Simulation summary

[HSE] Si (elemental silicon), (Al_Si + Ni_i) complex, charge 0, spin 1/2, about Cs symmetry, nucleus: Si with 4 Si at 2.34 to 2.45 Å and 1 Ni at 2.38 Å, 2.38 Å from the atom with the most spin, mean of 2 alike (remark: the isotropic part lacks core polarization): ²⁹Si A-tensor principal component of least magnitude = 12.9 MHz, intermediate-magnitude principal value of the ²⁹Si hyperfine tensor = 14.5 MHz, largest-magnitude principal component of A(²⁹Si) = 18.2 MHz
[HSE] 3C-SiC [F-43m], O on C's site, 3C polytype, charge +1, spin 1/2, about Td symmetry, nucleus: Si with 4 C at 1.87 to 1.89 Å, 3.09 Å from the atom with the most spin, mean of 12 alike (remark: the cell is far too small for this state; the isotropic part lacks core polarization): ²⁹Si A-tensor principal component of least magnitude = 0.01 MHz, intermediate-magnitude principal value of the ²⁹Si hyperfine tensor = -0.08 MHz, largest-magnitude principal component of A(²⁹Si) = -2.08 MHz
[HSE] β-trisilicon tetranitride, point defect Si_i, charge -1, spin 1/2, about Cs symmetry, nucleus: Si with 4 N at 1.72 to 1.80 Å, 2.84 Å from the atom with the most spin, mean of 2 alike (remark: the isotropic part lacks core polarization): ²⁹Si A-tensor principal component of least magnitude = -5.83 MHz, intermediate-magnitude principal value of the ²⁹Si hyperfine tensor = -6.62 MHz, largest-magnitude principal component of A(²⁹Si) = -7.51 MHz
[HSE] α-quartz silicon(IV) oxide, (B_Si + C_O) complex, charge -1, spin 1, about C1 symmetry, nucleus: Si with 3 O at 1.63 to 1.64 Å and 1 C at 1.78 Å, 1.78 Å from the atom with the most spin (remark: the isotropic part lacks core polarization): ²⁹Si A-tensor principal component of least magnitude = 23.6 MHz, intermediate-magnitude principal value of the ²⁹Si hyperfine tensor = 27.1 MHz, largest-magnitude principal component of A(²⁹Si) = 33.6 MHz